Relaxed structures from a DFT study of As on Si's site at the C core of the basal 90° Shockley partial in SiC (P63mc)

They can include metastable forms and reference structures, such as a clean host or a free molecule. Learned potentials proposed many of the starting structures, and made any amorphous part.

The defect in the dipole's cell (AsC448Si447, charge +1), relaxed in r2SCAN:
896
Lattice="19.5304 -20.1947 -1.4829 17.7455 20.1947 1.5496 0 0 12.3107" pbc="T T T"
C 7.011 -2.971 -0.088
Si 5.319 -2.283 -0.104
C 19.103 -17.97 -0.036
Si 20.897 -17.343 -0.036
C 20.983 -15.451 -0.011
C 15.689 -15.425 -0.016
Si 17.461 -14.801 -0.01
Si 22.772 -14.823 -0.003
C 17.5 -12.908 0.013
C 22.814 -12.92 0.023
Si 15.736 -12.276 0.014
Si 21.04 -12.284 0.021
Si 26.388 -12.31 0.046
C 10.429 -10.416 0.024
C 15.737 -10.397 0.033
C 21.052 -10.39 0.04
Si 13.964 -9.781 0.033
Si 19.272 -9.759 0.041
Si 24.619 -9.745 0.05
C 8.648 -7.952 0.005
Si 10.422 -7.362 0.038
C 31.812 -5.316 0.027
Si 6.934 -4.861 -0.034
Si 28.179 -4.574 0.036
C 33.735 -2.811 -0.009
C 28.169 -2.601 0.001
Si 31.966 -2.149 -0.024
C 26.399 -10.395 0.052
C 13.942 -7.901 0.051
C 19.251 -7.863 0.061
C 24.615 -7.83 0.065
C 29.972 -7.824 0.052
Si 15.698 -7.26 0.061
Si 21.023 -7.23 0.067
Si 26.399 -7.175 0.067
C 10.414 -5.511 0.063
C 15.646 -5.376 0.086
C 20.968 -5.338 0.089
C 26.383 -5.255 0.081
Si 12.143 -4.825 0.085
Si 17.394 -4.728 0.091
Si 22.738 -4.692 0.096
C 12.088 -2.937 0.133
C 17.278 -2.835 0.116
C 22.62 -2.798 0.126
Si 15.485 -2.22 0.126
Si 20.794 -2.186 0.12
Si 26.224 -2.074 0.133
C 20.576 -0.303 0.14
Si 18.771 0.323 0.13
Si 10.328 -2.419 0.156
C 15.256 -0.334 0.153
Si 13.435 0.279 0.199
Si 24.047 0.37 0.196
C 25.841 -0.219 0.301
C 9.905 -0.58 0.456
C 8.345 -0.564 1.109
C 29.621 -0.194 1.302
C 4.434 -2.878 1.449
Si 7.891 -2.417 1.446
C 2.926 -0.319 1.41
Si 4.734 0.304 1.39
Si 31.41 0.386 1.423
C 4.934 2.186 1.431
Si 18.242 -17.332 1.505
C 23.656 -15.469 1.532
C 18.328 -15.441 1.526
Si 14.832 -14.777 1.527
Si 20.108 -14.81 1.531
C 14.857 -12.894 1.549
Si 7.767 -7.355 1.537
C 7.78 -5.493 1.52
C 30.999 -2.758 1.528
Si 2.706 -2.218 1.45
Si 34.667 -2.185 1.523
Si 29.208 -2.05 1.499
C 34.88 -0.291 1.487
Si 36.68 0.334 1.498
C 31.586 2.275 1.497
Si 6.76 2.788 1.465
Si 33.359 2.882 1.51
Si 28.166 3.021 1.525
C 6.819 4.682 1.495
C 28.178 4.869 1.54
Si 29.948 5.45 1.538
Si 10.429 10.441 1.544
C 15.799 12.31 1.53
C 21.099 12.284 1.533
Si 17.582 12.93 1.527
Si 22.87 12.883 1.534
Si 12.241 12.976 1.528
C 17.643 14.824 1.504
C 22.908 14.765 1.51
Si 19.431 15.449 1.499
Si 14.097 15.485 1.502
C 19.553 17.349 1.468
Si 17.807 17.995 1.468
C 20.151 -12.913 1.555
C 25.488 -12.943 1.578
Si 13.092 -12.273 1.55
Si 18.382 -12.282 1.555
Si 23.711 -12.291 1.568
C 13.089 -10.406 1.568
C 18.389 -10.394 1.575
C 23.725 -10.388 1.584
Si 11.314 -9.809 1.566
Si 16.614 -9.765 1.576
Si 21.941 -9.753 1.584
Si 27.291 -9.744 1.595
C 11.303 -7.946 1.577
C 16.589 -7.875 1.596
C 21.928 -7.85 1.602
C 27.296 -7.818 1.602
Si 13.056 -7.301 1.593
Si 18.353 -7.243 1.603
Si 23.707 -7.208 1.608
Si 29.079 -7.169 1.59
C 13.021 -5.426 1.62
C 18.295 -5.355 1.626
C 23.665 -5.309 1.628
C 29.092 -5.235 1.577
Si 9.545 -4.925 1.603
Si 14.755 -4.754 1.63
Si 20.055 -4.713 1.632
Si 30.923 -4.659 1.562
Si 25.445 -4.644 1.631
C 21.249 2.23 1.647
C 26.43 2.39 1.638
Si 12.313 2.773 1.649
Si 17.703 2.838 1.641
Si 22.987 2.877 1.646
C 12.238 4.673 1.605
C 17.614 4.726 1.612
C 22.921 4.761 1.611
Si 8.628 5.293 1.564
Si 14.024 5.334 1.604
Si 19.38 5.365 1.608
Si 24.663 5.431 1.596
C 8.636 7.22 1.555
C 13.991 7.24 1.579
C 19.339 7.258 1.583
C 24.642 7.301 1.577
C 29.954 7.32 1.558
Si 12.205 7.867 1.57
Si 17.558 7.88 1.579
Si 22.868 7.893 1.579
Si 28.18 7.92 1.562
C 12.206 9.779 1.551
C 17.549 9.771 1.557
C 22.856 9.767 1.562
Si 15.776 10.408 1.551
Si 21.088 10.395 1.556
Si 26.398 10.378 1.565
C 9.56 -3.089 1.667
C 14.653 -2.86 1.662
C 19.934 -2.82 1.656
C 25.351 -2.745 1.669
Si 12.873 -2.264 1.683
Si 18.127 -2.202 1.656
Si 23.487 -2.156 1.669
C 17.92 -0.316 1.67
C 23.218 -0.278 1.721
Si 16.109 0.309 1.683
Si 21.419 0.339 1.683
C 10.513 2.085 1.651
C 15.939 2.202 1.651
C 12.58 -0.379 1.764
Si 10.722 0.187 1.895
Si 26.623 0.545 1.883
Si 7.479 0.22 2.772
Si 28.832 0.549 2.805
C 5.619 -0.36 2.876
C 19.102 -17.97 3.041
Si 20.897 -17.343 3.043
Si 6.933 -4.859 3.045
C 7.009 -2.98 2.993
Si 5.329 -2.258 2.976
C 32.237 -0.262 2.976
Si 2.065 0.322 2.962
Si 34.034 0.349 3.02
C 7.682 2.108 2.97
C 2.239 2.213 2.981
C 34.205 2.239 3.046
C 29.008 2.395 3.042
Si 4.047 2.833 2.982
Si 30.766 2.943 3.043
Si 5.926 5.34 3.039
C 14.975 14.841 3.044
C 20.287 14.807 3.043
Si 22.066 15.414 3.042
Si 16.776 15.465 3.039
C 16.895 17.363 3.013
C 20.983 -15.451 3.066
C 15.689 -15.425 3.062
Si 17.461 -14.801 3.068
Si 22.773 -14.823 3.075
C 17.5 -12.908 3.09
C 22.814 -12.92 3.1
Si 15.736 -12.276 3.091
Si 21.04 -12.284 3.098
Si 26.389 -12.31 3.124
C 10.429 -10.416 3.101
C 15.737 -10.397 3.111
C 21.052 -10.39 3.118
C 26.399 -10.395 3.13
Si 13.964 -9.78 3.111
Si 19.272 -9.759 3.119
Si 24.619 -9.745 3.127
C 8.648 -7.951 3.082
C 13.942 -7.901 3.129
C 19.251 -7.863 3.139
C 24.615 -7.83 3.143
C 29.972 -7.824 3.129
Si 10.422 -7.361 3.115
Si 15.698 -7.26 3.138
Si 21.023 -7.23 3.144
Si 26.399 -7.175 3.144
C 10.413 -5.509 3.139
C 31.812 -5.316 3.104
Si 28.179 -4.574 3.114
C 33.735 -2.811 3.069
C 28.169 -2.601 3.079
Si 31.966 -2.149 3.053
Si 9.55 2.698 3.143
C 9.528 4.627 3.119
C 14.936 4.71 3.149
C 25.545 4.832 3.136
C 30.812 4.817 3.071
Si 11.323 5.3 3.134
Si 16.711 5.354 3.145
Si 22.03 5.381 3.145
Si 27.3 5.466 3.09
C 11.31 7.221 3.111
C 16.671 7.252 3.121
C 21.995 7.268 3.122
C 27.295 7.327 3.099
Si 9.531 7.869 3.096
Si 14.885 7.874 3.115
Si 20.219 7.883 3.119
Si 25.52 7.911 3.112
C 9.536 9.789 3.083
C 14.881 9.773 3.093
C 20.206 9.768 3.098
C 25.511 9.773 3.105
Si 13.105 10.418 3.087
Si 18.437 10.403 3.092
Si 23.737 10.384 3.098
C 13.126 12.329 3.069
C 18.456 12.299 3.069
C 23.739 12.259 3.078
Si 14.919 12.945 3.065
Si 20.232 12.915 3.068
C 15.645 -5.376 3.164
C 20.968 -5.338 3.166
C 26.383 -5.255 3.159
Si 12.142 -4.823 3.163
Si 17.394 -4.728 3.169
Si 22.738 -4.692 3.173
C 12.086 -2.935 3.21
C 17.278 -2.835 3.194
C 22.62 -2.798 3.204
Si 10.326 -2.411 3.237
Si 15.485 -2.22 3.203
Si 20.794 -2.186 3.198
Si 26.224 -2.074 3.21
C 15.255 -0.334 3.231
C 20.576 -0.303 3.217
Si 18.771 0.323 3.208
C 13.247 2.17 3.2
C 18.605 2.215 3.184
C 23.866 2.261 3.191
Si 15.023 2.819 3.185
Si 20.358 2.852 3.18
Si 25.569 2.971 3.175
C 20.275 4.738 3.151
Si 13.433 0.278 3.277
Si 24.047 0.37 3.274
C 25.841 -0.219 3.379
C 9.898 -0.575 3.527
C 8.312 -0.563 4.174
C 29.621 -0.194 4.379
Si 4.752 0.295 4.448
C 4.436 -2.876 4.524
Si 7.891 -2.397 4.519
Si 2.709 -2.216 4.527
C 2.93 -0.319 4.488
Si 31.41 0.386 4.501
C 4.936 2.185 4.508
Si 6.773 2.774 4.523
C 19.553 17.349 4.546
Si 17.807 17.994 4.546
C 18.005 19.891 4.519
Si 18.242 -17.332 4.583
C 23.656 -15.47 4.609
C 18.328 -15.441 4.604
Si 14.832 -14.777 4.605
Si 20.108 -14.81 4.609
C 14.857 -12.894 4.627
C 20.151 -12.913 4.632
Si 13.092 -12.273 4.628
Si 18.382 -12.282 4.633
Si 23.711 -12.292 4.645
C 13.088 -10.406 4.645
Si 11.314 -9.809 4.643
Si 7.767 -7.354 4.615
C 7.78 -5.495 4.597
Si 30.923 -4.659 4.64
C 30.998 -2.758 4.606
Si 34.667 -2.185 4.601
Si 29.208 -2.05 4.577
C 34.88 -0.291 4.564
Si 36.68 0.334 4.577
C 31.586 2.275 4.574
Si 33.359 2.882 4.588
Si 28.166 3.021 4.602
C 6.819 4.678 4.572
C 28.178 4.869 4.618
Si 8.627 5.291 4.64
Si 29.948 5.451 4.616
C 8.636 7.22 4.633
C 29.954 7.32 4.636
Si 12.205 7.867 4.648
Si 28.18 7.92 4.64
C 12.206 9.779 4.628
C 17.549 9.771 4.634
C 22.856 9.767 4.64
Si 10.429 10.441 4.622
Si 15.776 10.408 4.628
Si 21.088 10.395 4.633
Si 26.398 10.378 4.643
C 15.799 12.31 4.607
C 21.099 12.283 4.611
Si 17.582 12.93 4.604
Si 22.87 12.883 4.612
Si 12.241 12.976 4.606
C 17.643 14.824 4.582
C 22.907 14.762 4.588
Si 19.431 15.449 4.578
Si 14.097 15.485 4.579
C 25.488 -12.944 4.655
C 18.389 -10.394 4.653
C 23.725 -10.388 4.662
Si 16.614 -9.765 4.654
Si 21.942 -9.753 4.661
Si 27.291 -9.744 4.672
C 11.303 -7.946 4.654
C 16.589 -7.875 4.674
C 21.928 -7.85 4.68
C 27.296 -7.817 4.679
Si 13.056 -7.3 4.67
Si 18.353 -7.243 4.681
Si 23.707 -7.208 4.685
Si 29.079 -7.169 4.667
C 13.02 -5.425 4.697
C 18.295 -5.355 4.704
C 23.665 -5.309 4.706
C 29.092 -5.235 4.654
Si 9.544 -4.921 4.679
Si 14.755 -4.754 4.707
Si 20.055 -4.713 4.71
Si 25.445 -4.644 4.709
C 9.558 -3.088 4.744
C 14.653 -2.86 4.74
C 19.934 -2.82 4.734
C 25.351 -2.745 4.746
Si 18.127 -2.201 4.734
Si 23.487 -2.156 4.747
C 17.92 -0.316 4.748
C 10.51 2.085 4.726
C 15.938 2.202 4.728
C 21.249 2.23 4.724
C 26.43 2.39 4.716
Si 12.308 2.772 4.726
Si 17.703 2.838 4.718
Si 22.987 2.877 4.723
C 12.237 4.673 4.682
C 17.614 4.726 4.689
C 22.921 4.761 4.688
Si 14.023 5.333 4.682
Si 19.38 5.365 4.685
Si 24.663 5.431 4.674
C 13.991 7.24 4.657
C 19.339 7.258 4.661
C 24.642 7.301 4.655
Si 17.558 7.88 4.656
Si 22.868 7.893 4.657
Si 12.872 -2.262 4.76
C 12.577 -0.378 4.841
C 23.218 -0.278 4.799
Si 16.109 0.309 4.761
Si 21.419 0.339 4.76
Si 10.71 0.186 4.968
Si 26.623 0.545 4.96
Si 7.489 0.208 5.821
Si 28.832 0.549 5.883
C 5.62 -0.361 5.952
Si 2.068 0.322 6.035
C 7.685 2.104 6.046
C 19.102 -17.97 6.119
Si 20.897 -17.343 6.118
C 20.983 -15.451 6.144
C 15.689 -15.425 6.14
Si 17.461 -14.801 6.146
Si 6.933 -4.858 6.12
C 7.01 -2.982 6.068
C 33.735 -2.811 6.146
Si 5.331 -2.257 6.051
Si 31.966 -2.149 6.131
C 32.237 -0.262 6.053
Si 34.034 0.349 6.098
C 2.24 2.213 6.059
C 34.205 2.239 6.124
C 29.008 2.395 6.119
Si 4.05 2.83 6.055
Si 30.766 2.943 6.121
C 30.812 4.817 6.149
Si 5.928 5.337 6.112
C 13.126 12.329 6.147
C 18.456 12.299 6.147
Si 14.918 12.945 6.143
Si 20.232 12.916 6.145
C 14.975 14.841 6.122
C 20.288 14.807 6.121
Si 22.067 15.418 6.118
Si 16.776 15.465 6.117
C 16.895 17.363 6.091
Si 22.773 -14.823 6.151
C 17.5 -12.908 6.168
C 22.814 -12.92 6.178
Si 15.736 -12.276 6.169
Si 21.04 -12.284 6.176
Si 26.389 -12.31 6.201
C 10.429 -10.416 6.179
C 15.737 -10.397 6.188
C 21.052 -10.39 6.195
C 26.399 -10.395 6.207
Si 13.964 -9.78 6.188
Si 19.272 -9.759 6.196
Si 24.619 -9.745 6.205
C 8.648 -7.952 6.159
C 13.942 -7.901 6.207
C 19.251 -7.863 6.216
C 24.616 -7.83 6.221
C 29.972 -7.824 6.207
Si 10.422 -7.36 6.192
Si 15.698 -7.26 6.216
Si 21.023 -7.23 6.222
Si 26.399 -7.175 6.222
C 10.413 -5.508 6.217
C 15.645 -5.375 6.241
C 20.968 -5.338 6.244
C 26.383 -5.255 6.236
C 31.812 -5.316 6.182
Si 12.141 -4.822 6.24
Si 17.394 -4.728 6.247
Si 28.179 -4.574 6.191
C 28.169 -2.601 6.156
Si 9.547 2.696 6.216
C 9.528 4.627 6.196
C 14.935 4.71 6.227
C 20.275 4.738 6.229
C 25.545 4.832 6.213
Si 11.322 5.3 6.211
Si 16.711 5.354 6.223
Si 22.03 5.381 6.223
Si 27.3 5.466 6.168
C 11.31 7.221 6.189
C 16.671 7.252 6.198
C 21.995 7.268 6.199
C 27.295 7.327 6.177
Si 9.531 7.869 6.173
Si 14.885 7.874 6.192
Si 20.219 7.883 6.196
Si 25.52 7.911 6.19
C 9.536 9.789 6.161
C 14.881 9.773 6.171
C 20.206 9.767 6.176
C 25.511 9.773 6.183
Si 13.104 10.418 6.164
Si 18.437 10.403 6.17
Si 23.737 10.383 6.176
C 23.739 12.259 6.156
Si 22.738 -4.692 6.251
C 12.085 -2.935 6.288
C 17.278 -2.835 6.271
C 22.62 -2.798 6.281
Si 10.324 -2.411 6.312
Si 15.485 -2.22 6.28
Si 20.794 -2.186 6.276
Si 26.224 -2.074 6.288
C 15.255 -0.334 6.308
C 20.576 -0.303 6.295
Si 18.771 0.323 6.285
C 13.246 2.17 6.277
C 18.605 2.215 6.261
C 23.866 2.261 6.269
Si 15.022 2.819 6.262
Si 20.358 2.851 6.258
Si 25.569 2.971 6.253
Si 13.431 0.279 6.353
Si 24.047 0.37 6.351
C 25.841 -0.219 6.457
C 9.895 -0.575 6.609
C 8.311 -0.562 7.247
C 29.621 -0.194 7.457
Si 4.752 0.293 7.516
C 4.436 -2.877 7.601
Si 7.891 -2.399 7.59
Si 2.71 -2.216 7.604
C 2.93 -0.319 7.565
C 34.879 -0.292 7.642
Si 31.41 0.386 7.579
C 4.937 2.183 7.585
Si 6.774 2.772 7.59
C 19.554 17.349 7.623
Si 17.808 17.995 7.624
C 18.006 19.891 7.597
Si 18.242 -17.332 7.66
C 23.656 -15.469 7.686
C 18.328 -15.441 7.681
Si 14.832 -14.777 7.682
Si 20.108 -14.81 7.686
C 14.857 -12.894 7.704
C 20.151 -12.913 7.71
C 25.488 -12.943 7.732
Si 13.092 -12.273 7.706
Si 18.382 -12.282 7.711
Si 23.71 -12.291 7.722
C 13.089 -10.406 7.723
C 18.389 -10.394 7.731
C 23.725 -10.388 7.739
Si 11.314 -9.809 7.72
Si 16.614 -9.765 7.731
Si 21.941 -9.753 7.739
Si 27.291 -9.744 7.75
C 11.303 -7.946 7.731
Si 7.767 -7.356 7.691
Si 13.056 -7.301 7.747
Si 29.079 -7.169 7.745
C 7.78 -5.497 7.673
C 29.092 -5.235 7.732
Si 30.923 -4.659 7.718
C 30.998 -2.758 7.684
Si 34.667 -2.185 7.679
Si 29.208 -2.05 7.655
Si 36.68 0.333 7.653
C 31.586 2.275 7.652
Si 33.359 2.882 7.665
Si 28.166 3.021 7.68
C 6.82 4.677 7.65
C 28.178 4.869 7.695
Si 8.627 5.291 7.716
Si 29.948 5.45 7.693
C 8.636 7.22 7.711
C 13.991 7.24 7.734
C 19.339 7.258 7.739
C 24.642 7.301 7.733
C 29.954 7.32 7.714
Si 12.205 7.867 7.725
Si 17.558 7.88 7.734
Si 22.868 7.893 7.734
Si 28.18 7.92 7.717
C 12.206 9.779 7.706
C 17.549 9.771 7.712
C 22.856 9.766 7.717
Si 10.429 10.441 7.699
Si 15.776 10.408 7.706
Si 21.088 10.395 7.711
Si 26.398 10.378 7.72
C 15.799 12.31 7.685
C 21.099 12.283 7.688
Si 17.583 12.931 7.682
Si 22.87 12.883 7.689
Si 12.241 12.976 7.683
C 17.643 14.824 7.66
C 22.908 14.763 7.665
Si 19.432 15.45 7.654
Si 14.097 15.485 7.657
C 16.589 -7.875 7.752
C 21.928 -7.85 7.758
C 27.296 -7.817 7.757
Si 18.353 -7.243 7.758
Si 23.707 -7.208 7.763
C 13.021 -5.425 7.774
C 18.295 -5.355 7.781
C 23.665 -5.309 7.783
Si 9.544 -4.922 7.756
Si 14.755 -4.754 7.784
Si 20.055 -4.713 7.787
Si 25.445 -4.644 7.787
C 9.558 -3.088 7.822
C 14.653 -2.86 7.817
C 19.934 -2.82 7.811
C 25.351 -2.745 7.824
Si 12.873 -2.262 7.835
Si 18.127 -2.202 7.812
Si 23.487 -2.156 7.825
C 17.92 -0.316 7.826
Si 16.109 0.309 7.838
Si 21.419 0.339 7.838
C 10.511 2.085 7.804
C 15.938 2.202 7.806
C 21.249 2.23 7.802
C 26.43 2.39 7.794
Si 12.308 2.772 7.802
Si 17.703 2.838 7.796
Si 22.987 2.877 7.801
C 12.237 4.673 7.76
C 17.614 4.726 7.767
C 22.921 4.761 7.766
Si 14.023 5.333 7.759
Si 19.38 5.365 7.763
Si 24.663 5.431 7.751
C 12.578 -0.378 7.919
C 23.218 -0.278 7.877
Si 10.713 0.188 8.041
Si 26.623 0.545 8.038
Si 7.48 0.214 8.865
C 5.62 -0.361 9.03
Si 28.832 0.549 8.961
C 7.008 -2.987 9.141
Si 5.33 -2.26 9.126
C 32.237 -0.262 9.131
Si 2.065 0.322 9.109
C 7.685 2.101 9.127
C 2.239 2.213 9.136
Si 4.048 2.832 9.127
C 19.103 -17.97 9.197
Si 20.897 -17.343 9.196
C 20.983 -15.451 9.222
C 15.689 -15.425 9.217
Si 17.461 -14.801 9.223
Si 22.772 -14.823 9.228
C 17.5 -12.908 9.245
Si 15.736 -12.276 9.247
C 8.648 -7.952 9.238
Si 6.932 -4.864 9.195
C 33.735 -2.811 9.224
C 28.169 -2.601 9.234
Si 31.966 -2.149 9.209
Si 34.034 0.349 9.176
C 34.205 2.239 9.202
C 29.008 2.395 9.197
Si 30.766 2.943 9.199
C 30.812 4.817 9.227
Si 5.926 5.341 9.186
Si 27.3 5.466 9.245
Si 9.531 7.869 9.25
C 9.536 9.789 9.239
C 14.881 9.773 9.248
Si 13.105 10.418 9.242
Si 18.437 10.403 9.247
C 13.126 12.329 9.225
C 18.456 12.299 9.225
C 23.739 12.258 9.233
Si 14.918 12.945 9.22
Si 20.232 12.916 9.222
C 14.975 14.841 9.199
C 20.288 14.807 9.198
Si 22.067 15.418 9.194
Si 16.776 15.464 9.194
C 16.895 17.363 9.168
C 22.815 -12.92 9.255
Si 21.04 -12.284 9.254
Si 26.388 -12.31 9.279
C 10.429 -10.416 9.256
C 15.737 -10.397 9.266
C 21.052 -10.39 9.273
C 26.399 -10.395 9.285
Si 13.964 -9.781 9.266
Si 19.272 -9.759 9.274
Si 24.619 -9.745 9.283
C 13.942 -7.901 9.284
C 19.251 -7.863 9.294
C 24.616 -7.83 9.298
C 29.972 -7.824 9.285
Si 10.422 -7.362 9.269
Si 15.698 -7.26 9.293
Si 21.023 -7.23 9.3
Si 26.399 -7.175 9.3
C 10.414 -5.511 9.293
C 15.645 -5.376 9.319
C 20.968 -5.338 9.322
C 26.383 -5.255 9.314
C 31.812 -5.316 9.26
Si 12.143 -4.825 9.317
Si 17.394 -4.728 9.324
Si 22.738 -4.692 9.329
Si 28.179 -4.574 9.269
C 17.278 -2.835 9.349
C 18.605 2.215 9.339
C 23.866 2.261 9.346
Si 9.55 2.697 9.293
Si 15.024 2.819 9.339
Si 20.358 2.851 9.336
Si 25.569 2.971 9.33
C 9.528 4.626 9.274
C 14.936 4.71 9.304
C 20.275 4.738 9.307
C 25.545 4.832 9.291
Si 11.323 5.3 9.288
Si 16.711 5.354 9.3
Si 22.03 5.381 9.301
C 11.31 7.221 9.266
C 16.671 7.252 9.276
C 21.995 7.268 9.277
C 27.295 7.327 9.255
Si 14.885 7.874 9.27
Si 20.219 7.883 9.274
Si 25.52 7.911 9.267
C 20.206 9.767 9.253
C 25.511 9.773 9.261
Si 23.737 10.383 9.253
C 12.089 -2.936 9.366
C 22.62 -2.798 9.359
Si 10.33 -2.419 9.389
Si 15.485 -2.22 9.358
Si 20.794 -2.186 9.353
Si 26.224 -2.074 9.366
C 15.255 -0.334 9.386
C 20.576 -0.303 9.373
Si 13.433 0.279 9.428
Si 18.771 0.323 9.363
Si 24.047 0.37 9.429
C 13.246 2.17 9.354
C 25.841 -0.219 9.534
C 9.897 -0.576 9.692
C 8.34 -0.61 10.248
C 29.621 -0.194 10.535
C 2.927 -0.319 10.642
Si 4.735 0.301 10.575
Si 6.762 2.792 10.65
Si 18.242 -17.332 10.738
C 4.434 -2.879 10.677
Si 7.895 -2.435 10.662
Si 2.706 -2.218 10.681
Si 29.208 -2.05 10.732
C 34.88 -0.292 10.72
Si 36.68 0.334 10.731
Si 31.41 0.386 10.656
C 4.936 2.185 10.662
C 31.586 2.275 10.73
Si 33.359 2.882 10.743
C 6.819 4.684 10.726
C 17.643 14.824 10.737
C 22.906 14.761 10.742
Si 19.431 15.449 10.731
Si 14.097 15.485 10.735
C 19.553 17.348 10.7
Si 17.807 17.994 10.701
C 18.005 19.891 10.674
C 23.656 -15.47 10.764
C 18.328 -15.441 10.759
Si 14.832 -14.777 10.76
Si 20.108 -14.81 10.764
C 14.857 -12.894 10.782
C 20.151 -12.913 10.788
C 25.488 -12.943 10.81
Si 13.092 -12.273 10.783
Si 18.382 -12.282 10.788
Si 23.71 -12.291 10.8
C 13.089 -10.406 10.801
C 18.389 -10.394 10.808
C 23.725 -10.388 10.817
Si 11.314 -9.809 10.798
Si 16.614 -9.765 10.809
Si 21.941 -9.753 10.816
Si 27.291 -9.744 10.828
C 11.303 -7.946 10.809
C 16.589 -7.875 10.829
C 21.928 -7.85 10.835
C 27.296 -7.818 10.835
Si 7.767 -7.356 10.77
Si 13.056 -7.301 10.825
Si 18.353 -7.243 10.836
Si 23.707 -7.208 10.841
Si 29.079 -7.169 10.823
C 7.78 -5.494 10.752
C 29.092 -5.235 10.81
Si 9.548 -4.93 10.834
Si 30.923 -4.659 10.796
C 30.999 -2.758 10.761
Si 34.667 -2.185 10.756
Si 28.166 3.021 10.758
C 12.237 4.673 10.838
C 17.614 4.726 10.845
C 22.921 4.761 10.844
C 28.178 4.869 10.773
Si 8.628 5.294 10.792
Si 14.024 5.334 10.837
Si 19.38 5.365 10.841
Si 24.663 5.431 10.829
Si 29.948 5.451 10.771
C 8.636 7.22 10.788
C 13.991 7.24 10.812
C 19.339 7.258 10.816
C 24.642 7.301 10.81
C 29.954 7.32 10.791
Si 12.205 7.867 10.802
Si 17.558 7.88 10.812
Si 22.868 7.893 10.812
Si 28.18 7.92 10.795
C 12.206 9.779 10.784
C 17.549 9.771 10.79
C 22.856 9.766 10.795
Si 10.429 10.441 10.777
Si 15.776 10.408 10.784
Si 21.088 10.395 10.788
Si 26.398 10.378 10.798
C 15.799 12.31 10.763
C 21.098 12.282 10.766
Si 17.582 12.93 10.759
Si 22.869 12.881 10.766
Si 12.241 12.976 10.761
C 13.021 -5.426 10.852
C 18.295 -5.355 10.859
C 23.665 -5.309 10.861
Si 14.756 -4.755 10.862
Si 20.055 -4.713 10.865
Si 25.445 -4.644 10.864
C 9.564 -3.098 10.899
C 14.654 -2.86 10.895
C 19.934 -2.82 10.889
C 25.351 -2.745 10.902
Si 12.875 -2.266 10.915
Si 18.127 -2.202 10.889
Si 23.487 -2.156 10.902
C 17.92 -0.316 10.903
Si 16.109 0.309 10.915
Si 21.419 0.339 10.916
C 10.513 2.082 10.883
C 15.939 2.202 10.883
C 21.249 2.23 10.88
C 26.43 2.39 10.871
Si 12.314 2.773 10.88
Si 17.703 2.838 10.874
Si 22.987 2.877 10.879
C 12.581 -0.38 10.997
C 23.218 -0.278 10.954
Si 10.73 0.186 11.126
Si 26.623 0.545 11.116
As 7.475 0.218 11.965
Si 28.832 0.549 12.038
C 5.566 -0.369 12.109
C 32.237 -0.262 12.209
Si 2.065 0.323 12.19
C 2.24 2.213 12.214
C 7.682 2.159 12.203
Si 4.047 2.832 12.209
C 16.895 17.363 12.246
Si 34.034 0.349 12.253
C 34.205 2.239 12.28
C 29.008 2.395 12.275
Si 30.766 2.943 12.276
C 30.812 4.817 12.304
Si 5.925 5.34 12.267
Si 27.3 5.466 12.323
C 11.31 7.221 12.344
C 27.295 7.327 12.332
Si 9.531 7.869 12.328
Si 14.885 7.874 12.348
Si 25.52 7.911 12.345
C 9.536 9.789 12.316
C 14.881 9.773 12.326
C 20.206 9.767 12.331
C 25.511 9.773 12.338
Si 13.105 10.418 12.32
Si 18.437 10.403 12.325
Si 23.737 10.383 12.331
C 13.126 12.329 12.302
C 18.456 12.299 12.302
C 23.739 12.259 12.311
Si 14.919 12.945 12.298
Si 20.232 12.915 12.3
C 14.975 14.841 12.277
C 20.287 14.806 12.276
Si 22.066 15.414 12.271
Si 16.776 15.465 12.272
C 13.247 2.17 12.433
C 18.605 2.215 12.417
C 23.866 2.261 12.424
Si 9.577 2.709 12.378
Si 15.024 2.82 12.417
Si 20.358 2.852 12.413
Si 25.569 2.971 12.408
C 9.527 4.629 12.352
C 14.936 4.71 12.382
C 20.275 4.738 12.384
C 25.545 4.832 12.369
Si 11.326 5.302 12.367
Si 16.711 5.354 12.378
Si 22.031 5.381 12.378
C 16.671 7.252 12.354
C 21.995 7.268 12.355
Si 20.219 7.883 12.352
C 18.006 19.891 13.752
